Simulation summary

- Hf2CrPt9 [P4/mmm]: DFT (r2SCAN) resistivity times mean free path along worst axis 23.2 ×10⁻¹⁶ Ω m², spin polarisation of current -2 %
- hexagonal YZnAl [P63/mmc, no. 194]: DFT (r2SCAN) resistivity times mean free path along worst axis 20.4 ×10⁻¹⁶ Ω m²
- AgAu3Sn [Cmcm]: DFT (r2SCAN) resistivity times mean free path along worst axis 19.6 ×10⁻¹⁶ Ω m²
- monoclinic LaPt2Al3 [C2/m, no. 12]: DFT (r2SCAN) resistivity times mean free path along worst axis 29.4 ×10⁻¹⁶ Ω m²